DFT results

crystal & space group & method & result \\
\hline
La5Zn4Sn & P4/mmm & r2SCAN & avg. Bader vol. (La) 25.7 Å3; avg. Bader vol. (Zn) 27.1 Å3; avg. Bader vol. (Sn) 36.2 Å3 \\
Pd2PtBi4 & C2/m & r2SCAN+rVV10 & atomic volume 24.2 Å3/atom \\
intermetallic MoPt$_2$Au & No. 123 & r2SCAN & bare Drude plasma energy 6.24 eV; lowest unscreened intraband plasma energy over electric-field directions 5.36 eV; energy of the lowest plasmon mode 11.91 eV; −Re(ε)/Im(ε) at a wavelength of 633 nm 0.04; solar energy absorption of an opaque layer 33 %; visible light transmittance of a 10 nm film 13 % \\
Bi$_2$CoO$_3$(SO$_4$) & No. 57 & r2SCAN+U+rVV10 & electron DOS mass m$_{de}$ 1.5 m₀; effective DOS N$_c$ (T = 300 K) 4.5e+19 cm⁻³; E(next same-spin CB) − E(lowest CB) 0.12 eV; m$_h$* 5.6 m₀; hole DOS effective mass 8.5 m₀; effective density of states in the valence band at room temperature 6.2e+20 cm⁻³ \\
intermetallic CaNbRh & No. 129 & r2SCAN+rVV10 & magnitude of the Nb quadrupole coupling constant 11.7 MHz; Nb NQR frequency ν$_{NQR}$ (highest line) 1.96 MHz; electric field gradient (EFG) V$_{zz}$ at rhodium nuclei -7.84 ×10²¹ V/m²; EFG asymmetry (Rh) 0.00 \\
SrGeN$_2$ & No. 15 & r2SCAN & elastic tensor component C$_{46}$ -0.2 GPa \\
CoCrI$_6$ (cobalt chromium iodide) & No. 15 & r2SCAN+U+rVV10 & magnetic moment at the Co site 2.53 μB; magnetic moment at the Cr site 3.15 μB \\
K$_3$Ca$_2$PuO$_6$ (potassium calcium plutonium oxide) & No. 12 & r2SCAN+U & VBM offset between the two spin channels 0.78 eV; energy of the other spin channel's band edge above the conduction band minimum 0.41 eV \\